Simulation summary

HSE06-D3(BJ)//r²SCAN+rVV10 predicts that the reaction Hf* + 4 F* + Zn(C2H5)2(g) → Hf vacancy + HfF3(C2H5)(g) + ZnF(C2H5)(g) at a top Hf atom (originally bonded to already come out onto the surface, 6.3 Å from its site, and has 6 F) on fluorinated m-HfO$_{2}$(-111) with 18.3 F/nm² (with surface reconstruction, 1.31 nm² surface cell) (remark: r2SCAN+rVV10 missed its lab check on which materials etch; the surface has many rebuilt forms, and lower ones may exist; the surface is metastable, as it has a lower form) has an overall ΔE per removed atom of 3.66 eV. HSE06-D3(BJ)//r²SCAN+rVV10 gives the reaction Sc* + 3 F* + 3 HI(g) → Sc vacancy + ScI3(g) + 3 HF(g) at a top Sc atom (originally bonded to 5 F) on 5-fold site on the ScF$_{3}$(100) surface (in-plane supercell area: 1.62 nm2) (remark: r2SCAN+rVV10 missed its lab check on which materials etch; the vacancy's form may be peculiar to r2SCAN+rVV10) an overall ΔE per removed atom of 6.18 eV. r²SCAN+rVV10 predicts that the reaction Zn* + 2 F* + 2 SiCl4(g) → Zn vacancy + ZnCl2(g) + 2 SiFCl3(g) at a top Zn atom (originally bonded to 5 F) on (110) facet of ZnF$_{2}$ (in-plane supercell area: 1.65 nm2) (remark: this method missed its lab check on which materials etch) has an overall ΔE per removed atom of 1.63 eV. r²SCAN+rVV10 predicts that the reaction Sn* + 4 F* + PMe3(g) → Sn vacancy + SnF4(PMe3)(g) at a top Sn atom (originally bonded to 6 F) on (001) facet of SnF$_{4}$ (in-plane supercell area: 1.65 nm2) (remark: not checked against measurements) has an overall ΔE per removed atom of 2.97 eV. HSE06-D3(BJ)//r²SCAN+rVV10 gives the etch reaction MgCl2(s) + 2 NMe3(g) → MgCl2(NMe3)2(g) of solid MgCl$_{2}$ in R-3m (remark: only r2SCAN+rVV10 has a lab check's verdict) an overall ΔE per removed atom of 0.16 eV. rev-vdW-DF2//r²SCAN+rVV10 predicts that the etch reaction LaF3(s) + 3 Hacac(g) → La(acac)3(g) + 3 HF(g) of bulk LaF3 in P-3c1 (remark: only r2SCAN+rVV10 has a lab check's verdict) has an overall ΔE per removed atom of 3.49 eV. RPBE//r²SCAN+rVV10 gives the etch reaction AlF3(s) + HCl(g) → AlF2Cl(g) + HF(g) of bulk AlF3 in R-3c (remark: only r2SCAN+rVV10 has a lab check's verdict) an overall ΔE per removed atom of 2.01 eV. RPBE//r²SCAN+rVV10 predicts that the reaction Cu* + 2 Cl* + CH4(g) → Cu vacancy + CuCl(CH3)(g) + HCl(g) at a top Cu atom (originally bonded to 4 Cl) on CuCl2(001) (1.67 nm² cell) (remark: r2SCAN+rVV10 missed its lab check on which materials etch; a lower magnetic state may exist; its electronic state is in doubt) has an overall ΔE per removed atom of 2.68 eV. r²SCAN+rVV10 predicts that the etch reaction Mo(s) + Hacac(g) → Mo(acac)(g) + 0.5 H2(g) of Mo (bulk) in Im-3m (remark: another spin state is close in energy) has an overall ΔE per removed atom of 4.74 eV. RPBE//r²SCAN+rVV10 predicts that the etch reaction Cu(s) + 2 HCl(g) + 2 N2H4(g) → CuCl2(N2H4)2(g) + H2(g) of Cu (bulk) in Fm-3m (remark: only r2SCAN+rVV10 has a lab check's verdict) has an overall ΔE per removed atom of -0.63 eV. RPBE//r²SCAN+rVV10 gives the etch reaction ZrF4(s) + 4 HCl(g) → ZrCl4(g) + 4 HF(g) of bulk ZrF4 in C2/c (remark: only r2SCAN+rVV10 has a lab check's verdict) an overall ΔE per removed atom of 1.34 eV. RPBE//r²SCAN+rVV10 predicts that the reaction Hf* + 4 F* + Ga(NMe2)3(g) → Hf vacancy + HfF3(NMe2)(g) + GaF(NMe2)2(g) at a top Hf atom (originally bonded to 6 F) on amorphous form of HfF$_{4}$ (in-plane supercell area: 1.39 nm2) (remark: r2SCAN+rVV10 missed its lab check on which materials etch; one site of one small amorphous model) has an overall ΔE per removed atom of 0.97 eV. HSE06-D3(BJ)//r²SCAN+rVV10 gives the reaction Ti* + 4 F* + 3 SiCl4(g) → Ti vacancy + TiFCl3(g) + 3 SiFCl3(g) at a top Ti atom (originally bonded to 4 O and 2 F) on fluorinated anatase TiO$_{2}$(101) carrying 10.3 F/nm² (in-plane supercell area: 1.16 nm2) (remark: r2SCAN+rVV10 missed its lab check on which materials etch) an overall ΔE per removed atom of 2.84 eV. HSE06-D3(BJ)//r²SCAN+rVV10 predicts that the etch reaction CoCl2(s) + CO(g) → CoCl2(CO)(g) of solid CoCl$_{2}$ in R-3m (remark: only r2SCAN+rVV10 has a lab check's verdict; another spin state is close in energy) has an overall ΔE per removed atom of 2.28 eV. HSE06-D3(BJ)//r²SCAN+rVV10 predicts that the reaction In* + 3 F* + 2 HCl(g) → In vacancy + InFCl2(g) + 2 HF(g) at a top In atom (originally bonded to 6 F) on (01-12) facet of InF$_{3}$ (in-plane supercell area: 1.17 nm2) (remark: r2SCAN+rVV10 missed its lab check on which materials etch) has an overall ΔE per removed atom of 3.44 eV. r²SCAN+rVV10 predicts that the reaction Y* + 3 F* + HNMe2(g) → Y vacancy + YF2(NMe2)(g) + HF(g) at a top Y atom (originally bonded to 8 F) on (010) facet of YF$_{3}$ (in-plane supercell area: 1.66 nm2) (remark: this method missed its lab check on which materials etch) has an overall ΔE per removed atom of 7.95 eV.